Calculated properties

[phonons alone in r²SCAN, at 300 K] CaNiGe2 (Cmcm, No. 63): mean free path of electrons at 300 K in r2SCAN, with any correction for spin-orbit coupling = 6.4 nm, phonon-limited resistivity at 300 K = 21.91 μΩ cm
[the Boltzmann equation for a metal (on r²SCAN's electron-phonon coupling, with PBEsol's spin-orbit correction)] AlHf3N2 (P63/mmc): mean free path of electrons at 300 K in r2SCAN, with any correction for spin-orbit coupling = 5.2 nm, phonon-limited resistivity at 300 K in r2SCAN, with any correction for spin-orbit coupling = 54.30 μΩ cm, resistivity at 300 K of a square wire 8 nm wide in r2SCAN, with any correction for spin-orbit coupling = 67.2 μΩ cm, Drude lifetime of the electrons at 300 K in r2SCAN, with any correction for spin-orbit coupling = 11.9 fs, ratio of the highest to the lowest resistivity by direction = 1.41, phonon-limited resistivity at 300 K along the best direction = 49.00 μΩ cm
[phonons alone in r²SCAN, at 300 K] Nb2CdC (P63/mmc, No. 194): mean free path of electrons at 300 K in r2SCAN, with any correction for spin-orbit coupling = 6.0 nm, phonon-limited resistivity at 300 K = 50.19 μΩ cm
[the Boltzmann equation for a metal (on r²SCAN's electron-phonon coupling, with PBEsol's spin-orbit correction)] Ca2ScPt7As3 (I-4m2, No. 119): mean free path of electrons at 300 K in r2SCAN, with any correction for spin-orbit coupling = 7.4 nm, phonon-limited resistivity at 300 K = 59.97 μΩ cm, resistivity at 300 K of a square wire 8 nm wide in r2SCAN, with any correction for spin-orbit coupling = 87.4 μΩ cm, Drude lifetime of the electrons at 300 K in r2SCAN, with any correction for spin-orbit coupling = 14.3 fs, ratio of the highest to the lowest resistivity by direction in r2SCAN, with any correction for spin-orbit coupling = 1.38, phonon-limited resistivity at 300 K along the best direction in r2SCAN, with any correction for spin-orbit coupling = 54.46 μΩ cm
[the Boltzmann equation for a metal (on r²SCAN's electron-phonon coupling, with PBEsol's spin-orbit correction)] BaAg2Au4 (I4/mmm): mean free path of electrons at 300 K in r2SCAN, with any correction for spin-orbit coupling = 7.1 nm, phonon-limited resistivity at 300 K in r2SCAN, with any correction for spin-orbit coupling = 27.31 μΩ cm, resistivity at 300 K of a square wire 8 nm wide in r2SCAN, with any correction for spin-orbit coupling = 45.7 μΩ cm, Drude lifetime of the electrons at 300 K = 8.9 fs, ratio of the highest to the lowest resistivity by direction in r2SCAN, with any correction for spin-orbit coupling = 2.14, phonon-limited resistivity at 300 K along the best direction in r2SCAN, with any correction for spin-orbit coupling = 22.46 μΩ cm
[phonons alone in r²SCAN, at 300 K] TbB2 (terbium diboride) (P6/mmm, No. 191): mean free path of electrons at 300 K in r2SCAN, with any correction for spin-orbit coupling = 8.4 nm, phonon-limited resistivity at 300 K in r2SCAN, with any correction for spin-orbit coupling = 16.55 μΩ cm
[the Boltzmann equation for a metal (on r²SCAN's electron-phonon coupling, with PBEsol's spin-orbit correction)] BiSc3Te2 (Immm, No. 71): mean free path of electrons at 300 K in r2SCAN, with any correction for spin-orbit coupling = 3.7 nm, phonon-limited resistivity at 300 K in r2SCAN, with any correction for spin-orbit coupling = 43.04 μΩ cm, resistivity at 300 K of a square wire 8 nm wide in r2SCAN, with any correction for spin-orbit coupling = 50.4 μΩ cm, Drude lifetime of the electrons at 300 K in r2SCAN, with any correction for spin-orbit coupling = 6.8 fs, ratio of the highest to the lowest resistivity by direction = 1.14, phonon-limited resistivity at 300 K along the best direction = 40.65 μΩ cm
[the Boltzmann equation for a metal (on r²SCAN's electron-phonon coupling, with PBEsol's spin-orbit correction)] HfNbC2 (R-3m, No. 166): mean free path of electrons at 300 K in r2SCAN, with any correction for spin-orbit coupling = 5.0 nm, phonon-limited resistivity at 300 K = 21.97 μΩ cm, resistivity at 300 K of a square wire 8 nm wide in r2SCAN, with any correction for spin-orbit coupling = 34.9 μΩ cm, Drude lifetime of the electrons at 300 K in r2SCAN, with any correction for spin-orbit coupling = 6.5 fs, ratio of the highest to the lowest resistivity by direction in r2SCAN, with any correction for spin-orbit coupling = 1.14, phonon-limited resistivity at 300 K along the best direction in r2SCAN, with any correction for spin-orbit coupling = 20.13 μΩ cm
[phonons alone in r²SCAN, at 300 K] CdGe2As2 (R-3m): mean free path of electrons at 300 K in r2SCAN, with any correction for spin-orbit coupling = 7.8 nm, phonon-limited resistivity at 300 K = 22.60 μΩ cm
[phonons alone in r²SCAN, at 300 K] Fe2Si3 (P-3m1, No. 164): mean free path of electrons at 300 K in r2SCAN, with any correction for spin-orbit coupling = 5.4 nm, phonon-limited resistivity at 300 K in r2SCAN, with any correction for spin-orbit coupling = 18.99 μΩ cm
[the Boltzmann equation for a metal (on r²SCAN's electron-phonon coupling, with PBEsol's spin-orbit correction)] SrZnIn2Sn (I4mm, No. 107): mean free path of electrons at 300 K in r2SCAN, with any correction for spin-orbit coupling = 9.4 nm, phonon-limited resistivity at 300 K = 35.41 μΩ cm, resistivity at 300 K of a square wire 8 nm wide in r2SCAN, with any correction for spin-orbit coupling = 56.8 μΩ cm, Drude lifetime of the electrons at 300 K in r2SCAN, with any correction for spin-orbit coupling = 10.0 fs, ratio of the highest to the lowest resistivity by direction in r2SCAN, with any correction for spin-orbit coupling = 2.48, phonon-limited resistivity at 300 K along the best direction in r2SCAN, with any correction for spin-orbit coupling = 28.36 μΩ cm
[the Boltzmann equation for a metal (on r²SCAN's electron-phonon coupling, with PBEsol's spin-orbit correction)] HgSb2 (P-3m1, No. 164): mean free path of electrons at 300 K in r2SCAN, with any correction for spin-orbit coupling = 5.9 nm, phonon-limited resistivity at 300 K in r2SCAN, with any correction for spin-orbit coupling = 38.69 μΩ cm, resistivity at 300 K of a square wire 8 nm wide in r2SCAN, with any correction for spin-orbit coupling = 55.2 μΩ cm, Drude lifetime of the electrons at 300 K in r2SCAN, with any correction for spin-orbit coupling = 5.5 fs, ratio of the highest to the lowest resistivity by direction = 1.34, phonon-limited resistivity at 300 K along the best direction = 32.09 μΩ cm
[phonons alone in r²SCAN, at 300 K] YO (yttrium monoxide) (R-3m, No. 166): mean free path of electrons at 300 K in r2SCAN, with any correction for spin-orbit coupling = 13.8 nm, phonon-limited resistivity at 300 K in r2SCAN, with any correction for spin-orbit coupling = 40.95 μΩ cm
[the Boltzmann equation for a metal (on r²SCAN's electron-phonon coupling, with PBEsol's spin-orbit correction)] Sc5SbSe5 (C2/m, No. 12): mean free path of electrons at 300 K in r2SCAN, with any correction for spin-orbit coupling = 6.8 nm, phonon-limited resistivity at 300 K = 35.82 μΩ cm, resistivity at 300 K of a square wire 8 nm wide in r2SCAN, with any correction for spin-orbit coupling = 46.6 μΩ cm, Drude lifetime of the electrons at 300 K in r2SCAN, with any correction for spin-orbit coupling = 12.5 fs, ratio of the highest to the lowest resistivity by direction in r2SCAN, with any correction for spin-orbit coupling = 1.38, phonon-limited resistivity at 300 K along the best direction in r2SCAN, with any correction for spin-orbit coupling = 31.96 μΩ cm
[the Boltzmann equation for a metal (on r²SCAN's electron-phonon coupling, with PBEsol's spin-orbit correction)] 211 MAX phase Ta2AlC: mean free path of electrons at 300 K in r2SCAN, with any correction for spin-orbit coupling = 9.3 nm, phonon-limited resistivity at 300 K = 16.13 μΩ cm, resistivity at 300 K of a square wire 8 nm wide in r2SCAN, with any correction for spin-orbit coupling = 19.5 μΩ cm, Drude lifetime of the electrons at 300 K in r2SCAN, with any correction for spin-orbit coupling = 12.9 fs, ratio of the highest to the lowest resistivity by direction in r2SCAN, with any correction for spin-orbit coupling = 6.98, phonon-limited resistivity at 300 K along the best direction in r2SCAN, with any correction for spin-orbit coupling = 11.53 μΩ cm [expt.: resistivity 25.6 μΩ cm (ceramic)]
[the Boltzmann equation for a metal (on r²SCAN's electron-phonon coupling, with PBEsol's spin-orbit correction)] Ta2C (tantalum hemicarbide) (P-31m, No. 162): mean free path of electrons at 300 K in r2SCAN, with any correction for spin-orbit coupling = 7.2 nm, phonon-limited resistivity at 300 K in r2SCAN, with any correction for spin-orbit coupling = 40.29 μΩ cm, resistivity at 300 K of a square wire 8 nm wide in r2SCAN, with any correction for spin-orbit coupling = 53.3 μΩ cm, Drude lifetime of the electrons at 300 K in r2SCAN, with any correction for spin-orbit coupling = 16.7 fs, ratio of the highest to the lowest resistivity by direction = 1.46, phonon-limited resistivity at 300 K along the best direction = 31.84 μΩ cm